First-principles data

compound & symmetry & system & method & remark & result & observed \\
\hline
NiCo2(AsO4)2 & Cmce & - & r2SCAN+U & - & theoretical density 5.38 g/cm3; decomposition energy ΔEd (compound minus competing phases) 3 meV/atom & - \\
AlB2-type CaB2 & - & spin-orbit: if heavy & r2SCAN with the coupling to phonons & - & r2SCAN electronic specific heat coefficient γ, including any spin-orbit correction 4.50 mJ/(mol K²) & - \\
NpTa3B4O16 & C222 & - & DFT-r2SCAN & the magnetic order is undecided & maximum local moment m_max 1.80 μB; magnetic polarization J 0.11 T; energy of the lowest non-ferromagnetic order relative to the ferromagnetic state 0.0 meV per magnetic atom & - \\
MoZnAl2 & I4/mmm & - & DFT-r2SCAN & - & formation energy -0.30 eV/atom & - \\
Sc3Ti3Fe5Cu3Sn4Sb2 & P3m1 & - & DFT-r2SCAN & - & maximum local moment m_max 2.18 μB; magnetic polarization J 0.00 T; absolute spin polarisation at the Fermi level 0.00 %; energy of the lowest non-ferromagnetic order relative to the ferromagnetic state -16.9 meV per magnetic atom & - \\
Ge3Te2Se & P3m1 & - & r2SCAN+rVV10 & - & formation energy -0.08 eV/atom & - \\
HgPtTe2Cl2 & P3_121 & - & r2SCAN+rVV10 & - & modulus of rigidity 15 GPa; tensile modulus 37 GPa & - \\
Zr3CdO & Pm-3m & (211) surface & DFT-r2SCAN & - & surface formation energy 1.58 J/m^2 & - \\
Ti3SnO7 & P2_1/m & - & r2SCAN with the gap of HSE06, with independent particles & - & 633 nm k value of the film 0.00; film n at 633 nm 2.51 & - \\
LiB & R-3m & spin-orbit: if heavy & DFT-r2SCAN & - & logarithmic average phonon frequency ω_log in r2SCAN, including any spin-orbit correction 28.1 meV; clean-limit λL (r2SCAN, SOC-corrected where applicable) 58 nm; clean-limit coherence length (r2SCAN, with any SOC correction) 79 nm; relative spread of the superconducting gap over the Fermi surface (r2SCAN, with any SOC correction) 194 %; electron–phonon coupling constant times mean square phonon energy (r2SCAN, including any spin–orbit correction) 2444 meV²; thermodynamic critical magnetic field at 0 K 55 mT & - \\
HgZnTe2 & Ibam & - & r2SCAN+rVV10 & - & formation energy -0.29 eV/atom & - \\
MnSi3P5 & P1 & - & DFT-HSE06 & - & theoretical minimum direct energy gap 1.95 eV & - \\
6H-GaP & P6_3mc & temperature: 300, bands: hse06, carriers: holes, doping: 19 & phonons at Γ and the response to a field (r2SCAN) & - & low-frequency dielectric constant used as input to AMSET 11.3; effective polar optical phonon energy 49 meV & - \\
HgZnSe2 & Pna21 & temperature: 600, bands: hse06, carriers: electrons, doping: 19 & strained cells' stresses (r2SCAN) & - & longitudinal modulus M passed to AMSET 84 GPa & - \\
InSb3O6 & P21/c & - & r2SCAN+rVV10 & - & theoretical minimum direct energy gap 2.45 eV & - \\
GeSi8As7 & P-3m1 & (0001) surface & DFT-r2SCAN & - & surface formation energy 0.03 J/m^2 & - \\
SnGeO4 & I4_1md & - & DD-r2SCANH with spin-orbit coupling & - & energy by which the lowest direct gap exceeds the band gap with the DD-r2SCANH functional 0.00 eV & - \\
Zn3Ta2N3 & R-3m & - & DFT-r2SCAN & - & maximum local moment m_max 0.08 μB; magnetic polarization J 0.05 T; absolute spin polarisation at the Fermi level 29 %; energy of the lowest non-ferromagnetic order relative to the ferromagnetic state 4 meV per magnetic atom & - \\
Rb3Au3Zn4 & P-3m1 & spin-orbit: if heavy & the Boltzmann equation for a metal (r2SCAN, scaled by Ziman's formula, with PBEsol's spin-orbit correction) & - & r2SCAN Ziman electron-phonon resistivity at 77 K, SOC-corrected where applicable 5.28 μΩ cm & - \\
Cs2Zn3SiTe6 & C2/c & - & r2SCAN+rVV10 & - & theoretical density 4.97 g/cm3; E_coh 2.90 eV/atom & - \\
Sc2MoC3 & P-3m1 & - & DFT-r2SCAN & - & magnetic moment per atom 0.00 μB per atom & - \\
AuInGeTe4 & I-4 & - & DFT-r2SCAN & - & magnetic moment per atom 0.00 μB per atom & - \\
LuAlTeO6 & P312 & temperature: 300 & DFT-r2SCAN & - & phonon thermal conductivity κph in the direction where it is highest, from the Boltzmann equation with r2SCAN at 300 K 13.94 W/(m K); mean κ_lat at 300 K with no phonon–isotope scattering (r2SCAN phonon BTE) 13.22 W/(m K); r2SCAN BTE 4ph share of heat-carrying phonon scattering at T = 300 K 3.1 %; thermal-conductivity-weighted median phonon mean free path at 300 K from r2SCAN BTE calculations 62.5 nm; lattice thermal conductivity along the a axis at 300 K from the Boltzmann transport equation with r2SCAN 13.94 W/(m K); lattice contribution to the thermal conductivity along b at 300 K (Boltzmann transport, r2SCAN meta-GGA) 13.94 W/(m K) & - \\
MnGeN2 & I-42d & - & DFT-r2SCAN & - & maximum local moment m_max 3.80 μB; magnetic polarization J 0.00 T; energy of the lowest non-ferromagnetic order relative to the ferromagnetic state -299.1 meV per magnetic atom & MnGeN2 (phase not stated): ordered moment = 4.8 μB (for Mn, 4.2 K) \\